First-principles data

GFN1-xTB (tight binding) gives Al2PAs (R3m) (remark: without LO-TO splitting) a top optical phonon of 393 cm⁻¹.